{"formula": "VMo3Ge5Si3", "sg": "Pm", "case": "neutral V-on-Mo antisite (site 1 of 3), 24-atom cell", "xc": "HSE06", "N(E) within ~0.4 eV of EF [states/eV per atom]": 0.258}
{"formula": "Sc2AgSi2", "sg": "P4/mbm", "case": "Zr substituting for Sc, 1 in 12", "xc": "LDA", "N(E) within ~0.4 eV of EF [states/eV per atom]": 0.473}
{"formula": "AsB3NP", "sg": "Cm, monoclinic", "case": "neutral B vacancy (V_B) (next to 2 N), 24-atom cell", "xc": "HSE06", "N(E) within ~0.4 eV of EF [states/eV per atom]": 0.122}
{"formula": "In3Se4", "sg": "R-3m", "xc": "rev-vdW-DF2", "N(E) within ~0.4 eV of EF [states/eV per atom]": 0.182}